compound & symmetry & case & theory & remark & formation energy [eV] \\
\hline
Al$_2$Ga$_5$As$_4$Sb$_3$ & P1 & Sb$_{\mathrm{Al}}^{×}$ defect (next to 3 As and 1 Sb), 42-atom cell, from the pure elements & r2SCAN+D3(BJ) & doubtful: it includes the strain energy of another functional's geometry & 2.2 \\
Ga$_5$In$_3$As$_8$ & Pm & Ga$_{\mathrm{In}}^{×}$ defect (site 3 of 3), 32-atom cell, from the pure elements & MS-PBEl & doubtful: it includes the strain energy of another functional's geometry & -0.2 \\
La3ScSn12 & P4/mmm & neutral Sn vacancy (site 3 of 5), 32-atom cell, from the pure elements & r2SCAN+SOC & doubtful: it includes the strain energy of another functional's geometry & 0.6 \\
Ca2Pd3AgSb4 & P-4m2 & neutral Sb vacancy (site 1 of 3), 30-atom cell, from the pure elements & r²SCAN & - & 0.8 \\
Mo$_4$W$_3$Ta$_4$ & C2/m & V$_{\mathrm{W}}^{×}$ defect (next to 4 Mo, 2 Ta and 2 W), 44-atom cell, from the pure elements & rev-vdW-DF2 & doubtful: it includes the strain energy of another functional's geometry & 4.1 \\
Sr$_2$SiS$_4$ & Ama2 & V$_{\mathrm{Si}}^{×}$ defect, 28-atom cell, from the pure elements & GGA-PBEsol & - & 4.5 \\
Al$_5$As$_2$Sb$_3$ & R3m & V$_{\mathrm{Al}}^{×}$ defect (site 1 of 5), 40-atom cell, from the pure elements & r2SCAN+D3(BJ)-ATM & doubtful & 2.6 \\
HgCdSeTe & P3m1 & Cu$_{\mathrm{i}}^{×}$ defect, 48-atom cell, from the pure elements & HSE & doubtful: it includes the strain energy of another functional's geometry & 1.0 \\
PdPt$_6$V & P4/mmm & neutral antisite vanadium on the Pd sublattice, 32-atom cell, from the pure elements & GGA-PBEsol & - & -1.5 \\
V$_2$TiTa$_3$C$_6$ & P3m1 & Ti$_{\mathrm{Ta}}^{×}$ defect (site 1 of 3), 48-atom cell, from the pure elements & HSE & doubtful: it includes the strain energy of another functional's geometry & -0.9 \\
AuAg5In2 & Pbam & neutral In-on-Ag antisite (site 2 of 3), 32-atom cell, from the pure elements & LDA & doubtful: it includes the strain energy of another functional's geometry & 0.0 \\
Ga$_{12}$ZrSc$_3$ & P4/mmm & V$_{\mathrm{Sc}}^{×}$ defect (site 1 of 2), 32-atom cell, from the pure elements & r2SCAN+rVV10 & - & 2.6 \\